a fit to the RPA's screening (on r2SCAN's bands) predicts that magnesium hafnium sulfide (MgHfS2) in No. 194 has an inverse range of the dielectric screening of 1.34 Å⁻¹.
a fit to the RPA's screening (on r2SCAN's bands) gives Ba8O15 in No. 107 an inverse range of the dielectric screening of 1.38 Å⁻¹.
a fit to the RPA's screening (on r2SCAN's bands) gives actinium magnesium hafnium telluride (Ac2MgHfTe6) in No. 14 an inverse range of the dielectric screening of 1.22 Å⁻¹.
a fit to the RPA's screening (on r2SCAN's bands) predicts that monoclinic Ga2Se3 has an inverse range of the dielectric screening of 1.19 Å⁻¹.
a fit to the RPA's screening (on r2SCAN's bands) predicts that Cs2CaMgCl6 in Fm-3m has an inverse range of the dielectric screening of 1.29 Å⁻¹.
a fit to the RPA's screening (on r2SCAN's bands) gives AlAs2Ca3LiS2 in No. 160 an inverse range of the dielectric screening of 1.22 Å⁻¹.
a fit to the RPA's screening (on r2SCAN's bands) gives Ca2SnTe3 in I4/mmm an inverse range of the dielectric screening of 1.13 Å⁻¹.
a fit to the RPA's screening (on r2SCAN's bands) gives C4GeSi3 in No. 31 an inverse range of the dielectric screening of 1.42 Å⁻¹.
a fit to the RPA's screening (on r2SCAN's bands) predicts that Cu6P2S3Se5 in No. 6 has an inverse range of the dielectric screening of 1.27 Å⁻¹.
a fit to the RPA's screening (on r2SCAN's bands) gives beryllium thorium nitride (BeThN2) in No. 62 an inverse range of the dielectric screening of 1.41 Å⁻¹.
a fit to the RPA's screening (on r2SCAN's bands) predicts that cesium silver vanadium selenide (CsAg2VSe4) in No. 40 has an inverse range of the dielectric screening of 1.19 Å⁻¹.
a fit to the RPA's screening (on r2SCAN's bands) predicts that BLiS2 in No. 122 has an inverse range of the dielectric screening of 1.31 Å⁻¹.
a fit to the RPA's screening (on r2SCAN's bands) gives sodium lithium beryllium oxide (NaLiBe3O4) in No. 88 an inverse range of the dielectric screening of 1.43 Å⁻¹.
a fit to the RPA's screening (on r2SCAN's bands) gives Zn2Ni(BF4)2F6 in R-3 an inverse range of the dielectric screening of 1.37 Å⁻¹.
a fit to the RPA's screening (on r2SCAN's bands) gives sodium lithium oxide (Na3LiO2) in No. 72 an inverse range of the dielectric screening of 1.22 Å⁻¹.
a fit to the RPA's screening (on r2SCAN's bands) predicts that AsBe2N3 in No. 36 has an inverse range of the dielectric screening of 1.48 Å⁻¹.
a fit to the RPA's screening (on r2SCAN's bands) predicts that Li2Ca6Mg3ZrS12 in Cm has an inverse range of the dielectric screening of 1.28 Å⁻¹.
a fit to the RPA's screening (on r2SCAN's bands) gives Rb2TiSi3O9 in P63/m an inverse range of the dielectric screening of 1.37 Å⁻¹.
a fit to the RPA's screening (on r2SCAN's bands) predicts that AgO3Te in No. 11 has an inverse range of the dielectric screening of 1.38 Å⁻¹.
a fit to the RPA's screening (on r2SCAN's bands) predicts that calcium bismuth sulfide (Ca6Bi2S9) in No. 15 has an inverse range of the dielectric screening of 1.23 Å⁻¹.
a fit to the RPA's screening (on r2SCAN's bands) gives calcium magnesium tin sulfide (Ca2MgSn2S5) in No. 166 an inverse range of the dielectric screening of 1.24 Å⁻¹.
a fit to the RPA's screening (on r2SCAN's bands) predicts that gallium arsenide (GaAs) has an inverse range of the dielectric screening of 1.20 Å⁻¹.
a fit to the RPA's screening (on r2SCAN's bands) predicts that Se12Te17 in No. 1 has an inverse range of the dielectric screening of 1.12 Å⁻¹.
a fit to the RPA's screening (on r2SCAN's bands) predicts that lanthanum tantalum oxide (LaTaO4) in No. 15 has an inverse range of the dielectric screening of 1.41 Å⁻¹.
a fit to the RPA's screening (on r2SCAN's bands) gives NO4Sr4Y in No. 87 an inverse range of the dielectric screening of 1.36 Å⁻¹.
a fit to the RPA's screening (on r2SCAN's bands) predicts that lead telluride (PbTe) in No. 194 has an inverse range of the dielectric screening of 1.05 Å⁻¹.
a fit to the RPA's screening (on r2SCAN's bands) gives GeSe4Si in No. 4 an inverse range of the dielectric screening of 1.18 Å⁻¹.
a fit to the RPA's screening (on r2SCAN's bands) gives FGeN in No. 164 an inverse range of the dielectric screening of 1.34 Å⁻¹.
a fit to the RPA's screening (on r2SCAN's bands) gives AlCu2InSSe3 in No. 1 an inverse range of the dielectric screening of 1.22 Å⁻¹.
a fit to the RPA's screening (on r2SCAN's bands) gives AgAsSr2Te in No. 194 an inverse range of the dielectric screening of 1.19 Å⁻¹.
a fit to the RPA's screening (on r2SCAN's bands) predicts that B2BiGaO6 in No. 5 has an inverse range of the dielectric screening of 1.37 Å⁻¹.
a fit to the RPA's screening (on r2SCAN's bands) predicts that zinc hafnium nitride (ZnHfN2) in No. 156 has an inverse range of the dielectric screening of 1.46 Å⁻¹.